DFT results

dissociation of adsorbed O2 into 2 O adatoms on Ir(211) at an acetylacetonate coverage of 1.6 nm⁻², 1.82 nm² cell, acac: acetylacetonate by harmonic transition-state theory on optB88-vdW//rev-vdW-DF2 (remark: the same calculation in rev-vdW-DF2 missed its lab check on clean surfaces' barriers; the layer has a lower arrangement that the search missed; the search may have missed a lower arrangement of the layer; no saddle was found on the path; may be too fast, as any rise to the separated fragments isn't counted) -> 300 °C reverse rate constant per site at unit coverages, log10(k/s⁻¹) -9.8
splitting of SiH3CH3* into CH3* and SiH3* on the silicon-terminated (10-12) face of TaSi2 already carrying 6.5 adsorbed iodine atoms per square nanometer, surface cell area 1.53 nm² by harmonic transition-state theory on RPBE//rev-vdW-DF2 (remark: the surface itself rearranges; the layer rearranges into a higher form than its reference, and a lower one may exist; an adsorbed state may be short-lived; the barrier may be far too high, as the path may not begin at the reactant's lowest pose; the search may have missed a lower arrangement of the layer; only an estimate, as no saddle converged) -> 300 °C reverse rate constant per site at unit coverages, log10(k/s⁻¹) 8.7